First-principles data

trigonal Na2SO [P31m, trigonal]
functional: SevenNet-0 (machine-learned potential)
ΔEf: -1.01 eV per atom

rhombohedral RuRh [R-3m, rhombohedral]
functional: SevenNet-0 (machine-learned potential)
volume: 14.0 Å^3/atom

cubic Mg3ZnO4 [Pm-3m, cubic]
functional: PBEsol
polycrystalline shear wave velocity: 5.008 km s⁻¹
Debye temperature from elastic wave velocities: 781.0 K

LiIrIn2 [Fm-3m]
functional: vdW-DF-cx
bulk modulus B: 112 GPa

rock salt HfC [Fm-3m, cubic]
functional: rVV10
volume: 12.8 Å^3/atom

cubic Mo6AlPt [Pm-3, cubic]
functional: r²SCAN
remark: doubtful: it includes the strain energy of another functional's geometry
ΔEf: -0.19 eV per atom

cubic ZnTiO3 [Pm-3m, cubic], under an applied pressure of 8 GPa
functional: r²SCAN
volume: 10.6 Å^3/atom

TaWN2 [P-6m2], -2.25% biaxial strain in the (10-10) plane
functional: AM05
density of states within about 0.2 eV of the Fermi energy: 0.402 states/eV per atom
average Fermi velocity: 5.667 10⁵ m/s